Computed values

Formula	Case	Theory	Remark	Log10 of the reaction probability per collision from the gas (300 °C)
reaction Ru(Me-amd)2(CO)2* → Ru(CH3NC(CH3)NCH2)(Me-amd)(CO)2* + H* on Ru(10-15) precovered with 10.6 B per nm²	1.69 nm² cell, Me-amd: N,N'-dimethylacetamidinate	harmonic transition-state theory on RPBE//rev-vdW-DF2	the barrier may be far too high, as the path may not begin at the reactant's lowest pose; the surface itself rearranges; the search may have missed a lower arrangement of the layer; may be too fast, as any rise to the separated fragments isn't counted	-8.5